Simulation summary

[r2SCAN+D3(BJ)] CaSrO2 (space group P4/mmm, no. 123): mean electronic relative permittivity = 3.536, long-wavelength refractive index (mean over directions) = 1.881, birefringence (extraordinary less ordinary index) = 0.000
[DFT (PBEsol)] Cs3KLi2P2 (space group Pm), +1.12% shear strain between [001] and [010] (remark: doubtful): mean electronic relative permittivity = 6.476, long-wavelength refractive index (mean over directions) = 2.545
[r2SCAN meta-GGA] LuGa4AlP6 (space group P3m1): mean electronic relative permittivity = 8.904, long-wavelength refractive index (mean over directions) = 2.984
[r2SCAN meta-GGA] BiSc2LiO6 (space group R3, no. 146): mean electronic relative permittivity = 4.535, long-wavelength refractive index (mean over directions) = 2.130, birefringence (extraordinary less ordinary index) = -0.069
[DFT (PBEsol)] InLa2S4Cl (space group C2/m, no. 12) (remark: doubtful): mean electronic relative permittivity = 8.154, long-wavelength refractive index (mean over directions) = 2.856
[r2SCAN+D3(BJ)-ATM] Zn4CdSe4Te (space group Cm, no. 8): mean electronic relative permittivity = 6.787, long-wavelength refractive index (mean over directions) = 2.605
[DFT (PBEsol)] Li6AsP (space group P-3m1, no. 164), 2 + 2 superlattice: mean electronic relative permittivity = 7.283, long-wavelength refractive index (mean over directions) = 2.699
[r2SCAN meta-GGA] GaAl3Zn4P4O4 (space group P1, no. 1): mean electronic relative permittivity = 6.617, long-wavelength refractive index (mean over directions) = 2.572